First-principles data

Calculations on BN (Fmm2, No. 42) (+2.4% strain applied along the [100] axis) with rVV10 yield an electron band mass of 0.49 m_0. With DFT (PBE), we obtain for Ba3O9PbTi2 (Amm2, No. 38) an electron band mass of 0.55 m_0. With DFT (r2SCAN), we obtain for CaCdMg2Se4 (Cm, No. 8) an electron band mass of 0.22 m_0. With DFT (r2SCAN), we obtain for InN5Sc4 (C2/m, No. 12) ((001)-plane biaxial strain: +2%, cell clamped out of plane) an electron band mass of 0.44 m_0.